Calculated properties

InScTe3Zn [P21/m] / r²SCAN+rVV10 / electron density of states mass: 1.1 m_e / effective density of conduction states at 300 K: 2.7e+19 per cm³ / distance to the next conduction band: 0.00 eV / hole mass: 0.43 m_e / hole density of states mass: 0.87 m_e / effective density of valence states at 300 K: 2e+19 per cm³